| Crystal | Space group | Case | Functional | Remark | Energy of substitution [eV] |
|---|---|---|---|---|---|
| ordered MoSe$_{0.75}$Te$_{1.25}$ | Pm | antimony dopant on a selenium site (site 1 of 3), 1 in 6 | DFT (LDA) | doubtful: it includes the strain energy of another functional's geometry | 1.7 |
| BaLaAuTe$_3$ | Cmcm | cobalt dopant on a gold site, 1 in 6 | DFT-PBEsol | - | 1.2 |
| GeSi4C4Sn | Cm | Ga substituting for Ge, 1 in 5 | DFT (LDA) | doubtful: it includes the strain energy of another functional's geometry | -0.2 |
| Cd$_4$HgS$_3$Te$_2$ | Cm | arsenic dopant on a tellurium site (next to 2 Cd and 2 Hg), 1 in 6 | mBEEF | doubtful: it includes the strain energy of another functional's geometry | 1.1 |
| ordered In$_{0.5}$Ga$_{0.5}$Sb | R3m | cadmium dopant on an indium site (site 2 of 2), 1 in 8 | DFT-PBEsol | - | 0.3 |
| Y$_2$CdGe$_2$ | P4/mbm | gold dopant on a cadmium site, 1 in 6 | MACE-MPA-0 (machine-learned potential) | doubtful: this method may have relaxed the cell to another structure than the given one | -0.4 |
| LaPdGa$_2$Al$_4$ | P4/mmm | gold dopant on a palladium site, 1 in 4 | TPSS | doubtful: it includes the strain energy of another functional's geometry | 1.0 |
| Ag$_2$Cr$_2$O$_7$ | P-1 | molybdenum dopant on a chromium site (site 1 of 2), 1 in 8 | DFT-PBEsol | doubtful: the cells may differ in a second way, such as a distortion that only some of them made, so their differences needn't come from the stated change | -0.5 |